Cs4NiO4 (C2/m) by r²SCAN → total magnetic moment per atom 0.2 μB/atom
Sr2Fe2OSe2F2 (I4/mmm), (100) surface, 8.0 Å film by GGA-PBEsol → total magnetic moment per atom 0.8 μB/atom
CoNiGe (P-62m), (10-10) surface, 11.4 Å film by r²SCAN → total magnetic moment per atom 0.5 μB/atom
WCoPt2 (I4/mmm) by LDA → total magnetic moment per atom 0.1 μB/atom